Simulation summary

* Ge4SeS3 (space group P-1), Pt on Ge's site, an ordered alloy, on the 2i site with 2 S + 1 Se neighbours at a mean 2.48 Å: r²SCAN+rVV10 dNN(Pt–Ge) at q = -4 2.36 Å, off-centre displacement of the Pt atom at charge -4 0.22 Å